DFT results

NaZnAl (Imma)
functional: r²SCAN, with a core hole
site-averaged aluminum 2p3/2 XPS binding energy calculated with a core hole: 72.34 eV
largest Al 2p3/2 core-level shift between any two sites: 0.00 eV